formula & symmetry & case & functional & remark & result \\
\hline
CuTaO3 & R-3c & - & DFT (r2SCAN) & - & electronic permittivity by r2SCAN 8.16 \\
tetragonal Hf₂In & I4/mcm, No. 140 & - & DFT (r2SCAN) & - & theoretical band gap 0.00 eV \\
orthorhombic CdAlAsSe & Pca2₁, No. 29 & - & derived from a search for surface states (r²SCAN) & - & share of the crystal's semilocal gap that the face keeps 100 % \\
orthorhombic Li₄GeO₄ (lithium orthogermanate) & Cmcm, No. 63 & - & hybrid DFT (HSE06) & - & theoretical band gap 6.19 eV \\
B2 FeCo & Pm-3m & (110) surface & DFT (r2SCAN) & on (110), O next to Fe, H to Co and Fe & barrier to splitting adsorbed H2O in r2SCAN 0.58 eV; barrier to splitting gaseous H2O in r2SCAN 0.13 eV; transition-state energy for splitting H2O in r2SCAN 0.129 eV \\
cubic Fe₇InN₂ & Fm3̄m, No. 225 & - & DFT (r2SCAN) & - & formation energy 0.00 eV/atom \\
SrSeO4 & I41/a & (101) surface & DFT (r2SCAN) & - & surface energy 0.63 J/m2 \\
hexagonal V₂GaN (101̄0) surface & P6₃/mmc, No. 194 & - & DFT (r2SCAN) & - & surface energy 1.56 J/m2 \\
trigonal LiYCu₂Sb₂ (0001) surface & P3̄m1, No. 164 & - & DFT (r2SCAN) & - & adsorption energy of O by r2SCAN -0.154 eV \\
monoclinic Ag₇Cu(P₂O₇)₄ & C2, No. 5 & - & DFT (r2SCAN) & - & formation energy -1.59 eV/atom \\
tetragonal CaPt₄Ga₂ (211) surface & P4₂/mnm, No. 136 & - & DFT (PBEsol) & - & surface energy 1.44 J/m2 \\
orthorhombic YNiGe & Pnma, No. 62 & - & DFT (r2SCAN) & - & formation energy -0.83 eV/atom \\
LiCu3 & I4/mmm & - & DFT (PBEsol) & - & formation energy -0.01 eV/atom \\
KZnGaF6 & P312 & - & DFT (r2SCAN) & - & density 3.52 g/cm³; energy above competing phases 2 meV/atom; cohesive energy 4.04 eV/atom \\
chalcopyrite lithium thioindate & - & - & DFT (r2SCAN) & - & bulk modulus 41 GPa \\
Li2Mn3O7 & P-1 & - & DFT (r2SCAN) & - & bulk modulus 100 GPa \\
monoclinic Ba₃Si₂As₄ & C2/c, No. 15 & - & HSE06 with spin-orbit coupling where it matters, averaged at 300 K, over all directions & - & mean hole mass in HSE06 1.46 mₑ \\
cubic Hf₃ZrN₄ (100) surface & Pm3̄m, No. 221 & - & DFT (r2SCAN) & - & surface energy 1.65 J/m2 \\
Sr3Fe3TaSi2O14 & P321 & - & hybrid DFT (HSE06) & - & theoretical band gap 4.17 eV \\
Er5Ge3N & P63/mcm & - & DFT (r2SCAN) & 4f levels left out & theoretical band gap 0.00 eV \\
Nb9VO25 & I-4 & - & G0W0 with spin-orbit coupling & - & theoretical band gap 3.64 eV \\
orthorhombic SbS & Pbcn, No. 60 & - & r²SCAN+D4 & - & volume 26.1 Å³/atom \\
monoclinic La₂NiGa & P2₁/m, No. 11 & species: N2 O2 & DFT (r2SCAN) & - & energy given off on taking up N2 6.26 eV per molecule; mass that the first step takes up as N2 1.1 %; energy given off on taking up O2 12.13 eV per molecule; mass that the first step takes up as O2 5.9 % \\
tetragonal Co₅Os₁₁ & P4/mmm, No. 123 & - & DFT (r2SCAN) & - & shear modulus 222 GPa; Young's modulus 553 GPa \\
tetragonal Mg₇BeGa₁₆Si₈As₃₂ (110) surface & I4̄2m, No. 121 & - & DFT (r2SCAN) & - & surface energy 0.73 J/m2 \\
scheelite-type potassium pertechnetate & - & - & hybrid DFT (HSE06) & - & theoretical band gap 4.71 eV \\
Al2Se3 & Cc & (010) surface & DFT (r2SCAN) & - & ionization potential 5.90 eV \\
ScNb2Al4 & I4/mmm & - & DFT (PBEsol) & - & theoretical band gap 0.00 eV \\
BiAlO3 & Pcca & - & hybrid DFT (HSE06) & - & formation energy -2.10 eV/atom \\
monoclinic YAl₇N₈ & Cm, No. 8 & Be_{Al} & the study of a defect (r²SCAN, along one configuration coordinate) & - & defect's Huang-Rhys factor 12.8; room-temperature width of the acceptor's emission band 0.655 eV \\
RbLiMgO2 & C2/m & pair: Li Mg & a learned potential & - & cost of the cheapest exchange of two atoms by a learned potential, in cells that it relaxed and DFT didn't 0.45 eV; height of the lowest other order in the smallest cells, or in any if it lies clearly below the crystal, by a learned potential, in cells that it relaxed and DFT didn't 14 meV per atom \\
monoclinic AgPtO₂ & P2/m, No. 10 & - & DD-r²SCANH with spin-orbit coupling & - & theoretical band gap 1.48 eV \\